Simulation summary

| Crystal | System | Method | Remark | Thermodynamically stable charge state with the Fermi level at the Si valence band maximum [e] | Stable charge q with the Fermi energy at the bottom of the Si conduction band [e] |
|---|---|---|---|---|---|
| interstitial H near the interface of ZrO2/SiO2 on Si(001) | 1.4 Å into the amorphous SiO2 from interface 2, the first interface of SiO2 with ZrO2, bonded to 1 O at charge +1, bonded to 3 Zr at charge -1 | HISS | one site in one model; shallow levels aren't counted; its depth differs with its charge | 1 | -1 |
| near-interface O vacancy with incorporated H in the Si4O5N2/Si(001) stack | d_int = 4.7 Å (in a-Si4O5N2, from interface #1) | HSE06 | one site in one model; shallow levels aren't counted | 1 | 0.00 |
| vacancy on the Si site near the interface of the HfO2/SiO2 layers on Si(110) | 6.5 Å into the Si from interface 4, the lower (110) face of Si against SiO2, at a site bonded to 4 Si | HSE06 | one site in one model; shallow levels aren't counted; a nearby site is lower; a lower state of another sort isn't counted | 1 | -2 |
| a Si dangling bond (backed by two O and one Si) with added S near the interface of SiO2 on Si(001) (model 2) | 0.9 Å into the amorphous SiO2 from interface 1 | TASK | one site in one model; shallow levels aren't counted; a lower structure may be missing; the passivant also bonds to other atoms; includes a wider rearrangement of the stack; its rebonding leaves an atom further out short of a bond | 0.00 | -1 |